Simulation summary

CdHgZnS3 in Cm / PET-OMat-S (machine-learned potential) (remark: without LO-TO splitting) / ω_max(Γ): 294 cm^-1